Calculated properties

At the TASK level, TaWS3Te [P3m1, No. 156] (+1% axial strain in the [1-100] direction) shows a DOS within ~0.2 eV of EF of 0.398 states/eV per atom.

According to OFR2, MgLa3Y2 [P4/mmm, No. 123] (-1.5% axial strain in the [110] direction) has a DOS within ~0.2 eV of EF of 1.481 states/eV per atom, an energy difference ΔE with respect to the unstrained lattice of 0.664 meV per atom and a stress along the uniaxial loading direction (positive for tension) of -0.361 GPa.

According to r2SCAN+rVV10, HfTaNi4Si4 [Cmmm, No. 65] (under 5 GPa pressure) has a DOS within ~0.2 eV of EF of 0.514 states/eV per atom.

At the AM05+SOC level, Pt6AuBi [Fm-3m] shows a DOS within ~0.2 eV of EF of 0.877 states/eV per atom.

At the DFT-PBEsol level, Ti8Hg [I4/mmm, No. 139] shows a DOS within ~0.2 eV of EF of 1.381 states/eV per atom, a Voigt–Reuss–Hill shear modulus of 39.46 GPa, a VRH-averaged elastic modulus E of 106.5 GPa, an elastic stiffness constant C11 of 191.7 GPa, an elastic stiffness constant C12 of 64.23 GPa and an elastic stiffness constant C13 of 106.7 GPa.

At the rVV10 level, SnVTe4 [P-6m2] shows a DOS within ~0.2 eV of EF of 0.546 states/eV per atom, a DOS spin polarization near EF of -1.02 % and a largest atomic spin magnetic moment of 1.102 μ_B.

According to hybrid DFT (HSE06), MnAu5 [P-62m, No. 189] (under 9 GPa pressure) has a DOS within ~0.2 eV of EF of 0.262 states/eV per atom, a DOS spin polarization near EF of -15.36 % and a largest atomic spin magnetic moment of 4.543 μ_B.

At the DFT-PBEsol level, Ag5Y [P4/mmm, No. 123] (using the Mg5Y cell parameters) shows a DOS within ~0.2 eV of EF of 0.554 states/eV per atom, a ħω_p (directional average) of 4.869 eV, an ωp (basal plane) of 4.748 eV, a Drude plasma energy ħω_p along the c axis of 5.100 eV, a direction-averaged ρλ of 14.64 10⁻¹⁶ Ω m² and an ab-plane ρ × λ of 14.97 10⁻¹⁶ Ω m².

According to WC, CaMg2Pt3 [P4/mmm] has a DOS within ~0.2 eV of EF of 0.312 states/eV per atom.

According to DFT (r2SCAN), Zr3SiO [Cmcm, No. 63] has a DOS within ~0.2 eV of EF of 0.322 states/eV per atom.

According to DFT (LDA), trigonal BaSi2 (under 0.5 GPa pressure) has a DOS within ~0.2 eV of EF of 0.376 states/eV per atom and a mean Fermi speed of 5.821 10⁵ m/s.

At the DFT-PBEsol level, LaPd3Si [P4mm, No. 99] shows a DOS within ~0.2 eV of EF of 0.582 states/eV per atom, a Voigt–Reuss–Hill shear modulus of 42.19 GPa, a VRH-averaged elastic modulus E of 114.3 GPa, an elastic stiffness constant C11 of 177.6 GPa, an elastic stiffness constant C12 of 78.78 GPa and an elastic stiffness constant C13 of 123.5 GPa.

According to vdW-DF-cx, Zr2TiSSe5 [Cm, No. 8] (under 2 GPa pressure) has a DOS within ~0.2 eV of EF of 0.160 states/eV per atom.

According to DFT-PBEsol, TaTiC [Pmmn, No. 59] has a DOS within ~0.2 eV of EF of 0.590 states/eV per atom, a Voigt–Reuss–Hill shear modulus of 75.97 GPa, a VRH-averaged elastic modulus E of 203.3 GPa, a ħω_p (directional average) of 4.249 eV, a direction-averaged ρλ of 11.19 10⁻¹⁶ Ω m² and a Poisson's ratio (Hill) of 0.338.

According to DFT (LDA), CSi4 [Imm2] has a DOS within ~0.2 eV of EF of 0.054 states/eV per atom.

At the r2SCAN+rVV10 level, AgPt3 [Pmmm] shows a DOS within ~0.2 eV of EF of 1.167 states/eV per atom and a mean Fermi speed of 3.317 10⁵ m/s.

At the DFT-PBEsol level, CoNiGe4 [R-3m, No. 166] (under 2.5 GPa pressure) shows a DOS within ~0.2 eV of EF of 0.320 states/eV per atom.

According to DFT (LDA), GaAl3AsBi3 [P3m1] has a DOS within ~0.2 eV of EF of 0.063 states/eV per atom, a Voigt–Reuss–Hill shear modulus of 26.78 GPa, a VRH-averaged elastic modulus E of 68.34 GPa, an elastic stiffness constant C11 of 88.18 GPa, an elastic stiffness constant C12 of 36.37 GPa and an elastic stiffness constant C13 of 24.53 GPa.

According to WC, Si3C [P3m1, No. 156] has a DOS within ~0.2 eV of EF of 0.244 states/eV per atom and a mean Fermi speed of 5.440 10⁵ m/s.

At the DFT (r2SCAN) level, CuP [Cmcm, No. 63] (remark: doubtful) shows a DOS within ~0.2 eV of EF of 0.389 states/eV per atom and a mean Fermi speed of 6.994 10⁵ m/s.

According to r2SCAN+SOC, RuPt2Al4 [R-3m, No. 166] (+2% axial strain in the [0001] direction) has a DOS within ~0.2 eV of EF of 0.251 states/eV per atom.

At the hybrid DFT (HSE06) level, CuIn2SnBi [P3m1, No. 156] shows a DOS within ~0.2 eV of EF of 0.443 states/eV per atom.

At the r2SCAN-L level, AgCuSn [P-6m2] (on the lattice of AgCuGa) shows a DOS within ~0.2 eV of EF of 0.237 states/eV per atom and a mean Fermi speed of 9.463 10⁵ m/s.

According to vdW-DF, BaAg5 [F-43m, No. 216] has a DOS within ~0.2 eV of EF of 0.656 states/eV per atom.